Calculated properties

ZnTi$_6$N$_4$ (130) (Cmcm, No. 63), outermost layer 3 Ti, subsurface 2 N by r2SCAN => electron work function 3.27 eV
Mo$_2$Ga$_2$C (0001) (P6$_3$/mmc, No. 194), outermost layer Ga, subsurface Mo by r2SCAN => electron work function 4.58 eV
TiNb$_5$C$_4$ (100) (C2/m, No. 12), outermost layer Nb$_2$C, subsurface TiNbC$_2$ by r2SCAN => electron work function 4.21 eV
Magnéli phase V$_5$O$_9$ (10$\bar{2}$), outermost layer 2 O, subsurface O, 2 O and O by r2SCAN => electron work function 4.56 eV
B2 RuGa (100), outermost layer Ga, subsurface Ru by r2SCAN => electron work function 3.31 eV
Co5Al6 (Immm), (011) surface, ending in Al over Co and Al by r2SCAN => electron work function 3.95 eV
CaAuSb (P63mc), (0001) surface, ending in half a plane of Ca over Sb by r2SCAN => electron work function 2.03 eV
BaPt4Ge12 (Im-3), (211) surface, ending in Ge over Ge and Ge by r2SCAN => electron work function 4.45 eV
Hf$_2$VFe$_3$ (10$\bar{1}$1) (R$\bar{3}$m, No. 166), outermost layer VFe$_2$, subsurface Hf by r2SCAN => electron work function 4.61 eV
SrMg$_4$Ag$_2$ (100) (P4$_2$/mnm, No. 136), outermost layer half a layer of Sr, subsurface Mg by r2SCAN => electron work function 2.98 eV
Pt$_4$Zn$_3$Al (114) (I4/mmm, No. 139), outermost layer Pt$_4$Zn$_3$Al, subsurface Pt$_4$Zn$_3$Al by r2SCAN => electron work function 5.02 eV
orthorhombic Mn$_2$B (111), outermost layer Mn, subsurface 2 Mn by r2SCAN => electron work function 4.11 eV
La$_5$Ge$_2$C$_2$ (110) (Pbam, No. 55), outermost layer La, subsurface La and C by r2SCAN => electron work function 2.97 eV
Cu$_3$AsS$_4$ (010) (Pmn2$_1$, No. 31), outermost layer CuAsS$_2$, subsurface Cu$_2$S$_2$ by r2SCAN => electron work function 5.61 eV
C14 WBe$_2$ (10$\bar{1}$1) (P6$_3$/mmc, No. 194), outermost layer WBe, subsurface Be by r2SCAN => electron work function 4.60 eV
CoPd2Se2 (Ibam), (110) surface, ending in 2 Pd over Se by r2SCAN => electron work function 4.42 eV
CaCuAuSi$_2$ (112) (I$\bar{4}$m2, No. 119), outermost layer Si, subsurface CaCuAu by r2SCAN => electron work function 4.33 eV
SrPtGe$_3$ (001) (I4mm, No. 107), outermost layer half a layer of Sr, subsurface Pt by r2SCAN => electron work function 2.02 eV
InCu₄Ho(111) slab (F4̄3m), terminated by 3 Cu over In by r2SCAN => electron work function 4.23 eV
PuIn$_3$ (111) (Pm$\bar{3}$m, No. 221), outermost layer PuIn$_3$, subsurface PuIn$_3$ by r2SCAN => electron work function 3.69 eV
Eu₂SiN₃(021) slab (Cmce), terminated by EuSiN₂ over Eu by r2SCAN => electron work function 2.44 eV
DyCuSi (P63/mmc), (10-12) surface, ending in CuSi over 2 Dy by r2SCAN => electron work function 3.22 eV
skutterudite NiSb$_3$ (110), outermost layer 2 Sb, subsurface Ni$_2$Sb$_2$ by r2SCAN => electron work function 4.61 eV
Mg3Au (P-3c1), (0001) surface, ending in 3 Mg over Mg by r2SCAN => electron work function 3.36 eV